{"compound": "ordered Al₀.₅Ga₀.₅As (11-20) surface", "space_group": "P3m1, trigonal", "system": "thickness t = 4.0 Å", "method": "DFT (PBEsol)", "mean distance to the nearest neighbour [Å]": 2.407, "distance between the film's outermost nuclei [Å]": 2.487, "shortest distance between two atoms [Å]": 2.405}